Within HSE06, the (1 0 0) CoPt3 surface (I4/mmm, No. 139) (3.8 Å thick film) is found to have a computed band gap of 0.00 eV.
In5NP2Sb2 (R3m, No. 160) was studied in PBEsol, where its lowest optical phonon at the zone centre (negative if imaginary) equals 24.78 cm⁻¹.
RbLi2F3 (Immm) was studied in mBEEF, where its hole mass (harmonic mean over directions) equals 2.394 m_e.
the (1 0 0) CaRhBi surface (Pnma, No. 62) (3.6 Å thick film) was studied in HSEsol (remark: doubtful: this k-mesh is coarse for a metal), where its electron affinity equals 3.29 eV.
Nb_Ta in Ta2Pt3S2Se8 (P-1, No. 2) (1 in every 4 substituted) was studied in r²SCAN+D3(BJ), where its substitution energy equals -0.17 eV.
the (1 0 0) Y2Ge3N4O3 surface (P-421m, No. 113) (7.8 Å thick film) was studied in HSE06, where its ionization energy equals 5.21 eV.
Within HSE06, Sb_Sn in Cu2HgSnTe4 (I-42m, No. 121) (1 in every 4 substituted) (remark: doubtful: it includes the strain energy of another functional's geometry) is found to have a substitution energy of 1.04 eV.
Er_Gd in orthorhombic GdScO3 (with 12.5% erbium) was studied in PBEsol, where its lattice constant a equals 5.710 Å, its lattice constant b equals 7.893 Å, its lattice constant c equals 5.437 Å, its mean distance from the doped site to its 8 nearest neighbours equals 2.471 Å and its change in volume per atom equals -0.353 %.
Within MACE-MPA-0 (machine-learned potential), Y4O2I3Br (Cm, No. 8) (remark: doubtful: it includes the strain energy of another functional's geometry) is found to have a formation energy of -2.16 eV per atom.
Neutral Cr_Sn in ZnCr2SnO6 (R3, No. 146) (supercell size: 40 atoms) was studied in LDA, where its net spin moment of the cell equals 26 μB and its largest spin moment on one atom equals 2.801 μB.
the (0 0 1) W2Mo surface (I4/mmm, No. 139) (9.4 Å thick film) was studied in r²SCAN+SOC, where its density of states within about 0.2 eV of the Fermi level equals 1.033 states/eV per atom.
TaMo3 (P4/mmm, No. 123) was studied in HSE06, where its density of states within about 0.4 eV of the Fermi level equals 0.404 states/eV per atom.